Computed values

Ba2AgSbO6 (I4/m) by BLYP+D3(BJ) (remark: doubtful: it includes the strain energy of another functional's geometry) → formation energy per atom -1.89 eV per atom